When InNaSe2 in I-42d, No. 122 is calculated with DFT-PBEsol, the formation energy is -0.77 eV/atom.
We ran SevenNet-l3i5 (machine-learned potential) on ordered Cd0.5Hg0.5Se in P3m1, No. 156 and found that its volume is 30.4 Å³/atom.
We ran HSE06@PBE on HfZrS2Se2 in P3m1 (2 + 2 superlattice) and found that its calculated band gap is 1.28 eV.
When LuCsSeS in P2/m, No. 10 (superlattice with 1/1 periodicity) is calculated with DFT-PBEsol, the formation energy is -1.76 eV/atom.